DFT results

Within DFT (PBEsol), AuAgIn₂ (P3m1, trigonal) (external pressure of 3 GPa) (remark: doubtful) is found to have a ⟨v_F⟩ of 9.667 10⁵ m/s.